Task: estimate the rSCAN result for ordered In0.5Ga0.5P0.75As0.25 (space group R3m).
Answer: m_h* (harmonic average over directions) 0.177 m0